Simulation summary

According to HSE, a (101)-oriented surface of Au4Cu (I4/mmm) (11.3 Å slab) has a DOS within ~0.2 eV of EF of 0.278 states/eV per atom.
According to OFR2, Ga2PSb (C2/m) has a DOS within ~0.2 eV of EF of 0.422 states/eV per atom and an average vF of 8.943 10⁵ m/s.
According to WC, Fe2Al3 (I4/mmm) has a DOS within ~0.2 eV of EF of 0.931 states/eV per atom, a degree of spin polarisation around EF of -13.70 % and a maximum local spin moment of 0.077 Bohr magnetons.
According to LDA, a (110)-oriented surface of BaIrIn2 (Cmcm) (4.1 Å slab) has a DOS within ~0.2 eV of EF of 0.484 states/eV per atom.
According to vdW-DF3-opt1, the (010) surface of MnP-type IrSi (Pnma) (6.5 Å film) has a DOS within ~0.2 eV of EF of 0.457 states/eV per atom.
According to r²SCAN, CePt (Cmcm) has a DOS within ~0.2 eV of EF of 2.568 states/eV per atom, an average vF of 1.588 10⁵ m/s, a degree of spin polarisation around EF of 68.35 % and a maximum local spin moment of 0.725 Bohr magnetons.
At the GGA-PBEsol level, a (010)-oriented surface of Ta5Co (Cmmm) (13.3 Å slab) shows a DOS within ~0.2 eV of EF of 1.047 states/eV per atom.
According to r²SCAN, a (001)-oriented surface of UMn4P2 (P42/mnm) (3.6 Å slab) (remark: doubtful) has a DOS within ~0.2 eV of EF of 0.859 states/eV per atom, a degree of spin polarisation around EF of -41.43 % and a maximum local spin moment of 2.325 Bohr magnetons.
At the WC level, MoRh3Al2 (P4/mmm) shows a DOS within ~0.2 eV of EF of 0.404 states/eV per atom.
According to PBEsol+D3(BJ), a (010)-oriented slab of Mg3Ga2Al (~7 Å slab cut parallel to the {001} planes of the tetragonal parent structure) has a DOS within ~0.2 eV of EF of 0.433 states/eV per atom.
According to r²SCAN-L, Nb2RhCo (P4/mmm) has a DOS within ~0.2 eV of EF of 0.941 states/eV per atom.
At the MS1 level, the (100) surface of Sc4CNO2 (I4/mmm) (4.5 Å film) (remark: doubtful) shows a DOS within ~0.2 eV of EF of 0.396 states/eV per atom.
At the GGA-PBEsol level, Ir3InAl2 (P4/mmm) shows a DOS within ~0.2 eV of EF of 0.288 states/eV per atom, a G_VRH of 96.82 GPa, a Young's modulus E in the Hill approximation of 254.0 GPa, an elastic tensor component C11 of 378.9 GPa, an elastic tensor component C12 of 123.4 GPa and an elastic tensor component C13 of 179.6 GPa.
According to LDA, the (10-10) surface of La2Sc (R32) (7.1 Å film) has a DOS within ~0.2 eV of EF of 1.718 states/eV per atom.
At the mTASK level, Sn2Se3 (R-3m) shows a DOS within ~0.2 eV of EF of 0.280 states/eV per atom.
According to GGA-PBEsol, LaNiGe3 (I4mm) has a DOS within ~0.2 eV of EF of 0.245 states/eV per atom.
According to r²SCAN+SOC, Sc6PtTe2 (P-62m) has a DOS within ~0.2 eV of EF of 1.089 states/eV per atom.
According to HSE03, a (010) film of CaMg5Sn6 (about 14 Å thick ({110} on the underlying tetragonal axes)) (remark: doubtful) has a DOS within ~0.2 eV of EF of 0.401 states/eV per atom.
According to r²SCAN, a (100)-oriented surface of Fe2RhAu (I4/mmm) (5.7 Å slab) has a DOS within ~0.2 eV of EF of 0.784 states/eV per atom, a degree of spin polarisation around EF of -64.06 % and a maximum local spin moment of 3.319 Bohr magnetons.
At the HSE03 level, a (11-20)-oriented surface of VNiGa (P-6m2) (8.1 Å slab) shows a DOS within ~0.2 eV of EF of 0.837 states/eV per atom.
At the HSE level, Au2SnSb (R-3m) shows a DOS within ~0.2 eV of EF of 0.381 states/eV per atom and an average vF of 11.28 10⁵ m/s.
At the HSE level, a (0001)-oriented surface of MnAu3 (P63/mmc) (9.4 Å slab) (remark: not the ground state; doubtful) shows a DOS within ~0.2 eV of EF of 0.373 states/eV per atom and a degree of spin polarisation around EF of 5.12 %.
According to BEEF-vdW, TbIr2B2 (Fddd) has a DOS within ~0.2 eV of EF of 1.266 states/eV per atom, a degree of spin polarisation around EF of -71.37 % and a maximum local spin moment of 5.577 Bohr magnetons.
At the HISS level, MgSc2Zn (P4/mmm) shows a DOS within ~0.2 eV of EF of 0.607 states/eV per atom.